Simulation summary

With PBEsol+SOC, we obtain for Rb₃CoH₆ (space group #225) a CBM effective mass of 0.69 m_e.